Computed values

crystal; symmetry; theory; mean energy of a set of vacancies [eV]
Ir1 Si1 Ti1; Pnma; r²SCAN; 2.11